crystal  system  functional  remark  result
Zr (0001)/1L WSSe (S side down) contact  -  r2SCAN+rVV10  -  unrelaxed separation energy per unit area 2.748 J/m2; interfacial spacing 1.806 Å; work function Φ of the contact 4.382 eV; vacuum level with the sheet relative to that without it -0.458 eV
Pmc21 ScAlN2(110) [wurtzite (10-10)] on P3221 SiO2(01-11)  -  r2SCAN+rVV10 with HSE06 band edges  -  valence band step from SiO2 to ScAlN2 3.18 eV; conduction band step from SiO2 to ScAlN2 -0.47 eV
Ti2AlC deposited on SiGe (110)  -  r2SCAN  -  specific interfacial energy -0.19 J/m2
Hf substituting for Si at the Si(001)/SiO2 interface (abrupt model)  0.42×10¹⁴/cm²  r2SCAN  an idealized interface; this method failed its lab check  segregation energy from bulk Si -3.85 eV; upward shift of the SiO2 band edges relative to silicon caused by the dopant -0.09 eV
ErNiSb (110) covered by HoHg (110)  -  r2SCAN+rVV10 with HSE06 band edges  this method failed a lab check: a barrier's change between two metals on one substrate; 4f levels left out  φBn 0.13 eV; φBp 0.27 eV
TaPt3 deposited on AlN (000-1)  -  r2SCAN  -  specific interfacial energy 2.25 J/m2
AuIn2 on Si(110)  -  r2SCAN with HSE06 band edges  this method failed its lab check  φBn 0.69 eV; φBp 0.43 eV
Sb2AsS2 (20-1) covered by TiAl (110)  -  r2SCAN+rVV10 with HSE06 band edges  this method failed a lab check: a barrier's change between two metals on one substrate  φBn 0.38 eV; φBp 0.22 eV
P63/mmc Ti2AlC(0001) on R-3 Mo3Te4(10-11)  -  r2SCAN+rVV10  -  work of separation (WoS) 2.53 J/m2; shortest interatomic distance across the interface 2.57 Å; Φ(Ti2AlC) − Φ(Mo3Te4) -0.31 eV
BaSb2O6 (11-20) on top of Ba2SnO4 (001)  -  r2SCAN+rVV10  -  work of separation (WoS) 0.91 J/m2; shortest interatomic distance across the interface 1.92 Å; interface dipole barrier 2.79 eV
interface of InAs0.25P0.75 with InP, pseudomorphic on InP(001)  -  HSE06+SOC  -  conduction band step from InAs0.25P0.75 to InP 0.115 eV; valence band step from InP to InAs0.25P0.75 0.176 eV; calculated Eg(InAs0.25P0.75) 1.094 eV; calculated Eg(InP) 1.384 eV
HfC on BAs(001)  -  r2SCAN with HSE06 band edges  this method failed a lab check: a barrier's change between two contacts on one III–V crystal; this method failed a lab check: a barrier's change between two nitrides or other such compounds on Si or Ge  φBn 1.06 eV; φBp 0.70 eV
F-43m GaP(111)B on R-3m YOF(0001)  -  r2SCAN+rVV10 with HSE06 band edges  -  valence band step from YOF to GaP 3.09 eV; conduction band step from YOF to GaP -1.36 eV
PtP2 (110)/PtO2 (100) heterojunction  -  r2SCAN+rVV10 with HSE06 band edges  -  valence band step from PtO2 to PtP2 0.09 eV; conduction band step from PtO2 to PtP2 -0.27 eV
TiO2 (100) [P4_2/mnm]/LiCoO2 (0001) heterojunction  -  r2SCAN+rVV10 with HSE06 band edges  -  valence band step from LiCoO2 to TiO2 -1.39 eV; conduction band step from LiCoO2 to TiO2 -2.27 eV
Nb6C5 (110) on top of Y5Ge3 (0001)  -  r2SCAN+rVV10  -  work of separation (WoS) 3.38 J/m2; shortest interatomic distance across the interface 2.39 Å; Φ(Nb6C5) − Φ(Y5Ge3) 0.95 eV
TaV2 on 3C-SiC(110)  -  r2SCAN  -  specific interfacial energy 1.09 J/m2
interface of K0.5Na0.5TaO3 with La0.5Y0.5ScO3, pseudomorphic on SrTiO3(001)  -  a dielectric-dependent hybrid+SOC  -  valence band step from La0.5Y0.5ScO3 to K0.5Na0.5TaO3 -0.219 eV; calculated Eg(K0.5Na0.5TaO3) 4.009 eV; calculated Eg(La0.5Y0.5ScO3) 6.366 eV
film of W (110) on HfN (001)  -  r2SCAN+rVV10  -  interfacial cleavage energy 3.93 J/m2; effective work of adhesion min(W_sep, 2γ_metal) 3.93 J/m2; Young contact angle θY 90 deg; interfacial separation 2.34 Å
MgO (100)/6H SiC (10-10) heterojunction  -  r2SCAN+rVV10 with dielectric-dependent hybrid r2SCAN band edges  this method missed its lab check  valence band step from SiC to MgO -2.49 eV; conduction band step from SiC to MgO 3.01 eV
InTaO4 (110)/Y2O3 (110) heterojunction  -  r2SCAN+rVV10 with HSE06 band edges  -  valence band step from Y2O3 to InTaO4 -0.19 eV; conduction band step from Y2O3 to InTaO4 -0.50 eV
In0.5625Ga0.4375Sb/In0.625Al0.375Sb on In0.625Al0.375Sb(001)  -  HSE06+SOC  -  conduction band step from In0.5625Ga0.4375Sb to In0.625Al0.375Sb 0.471 eV; valence band step from In0.625Al0.375Sb to In0.5625Ga0.4375Sb 0.193 eV; calculated Eg(In0.5625Ga0.4375Sb) 0.095 eV; calculated Eg(In0.625Al0.375Sb) 0.759 eV
Be on InGaAs2(001)  -  r2SCAN with HSE06 band edges  this method failed a lab check: a barrier's change between two contacts on one III–V crystal; this method failed a lab check: a barrier's change between two nitrides or other such compounds on Si or Ge  φBn -0.17 eV; φBp 0.68 eV
Fm-3m PbF2(111) on P4/nmm ThOTe(001)  -  r2SCAN+rVV10  -  work of separation (WoS) 0.55 J/m2; shortest interatomic distance across the interface 2.18 Å; interface dipole barrier -0.74 eV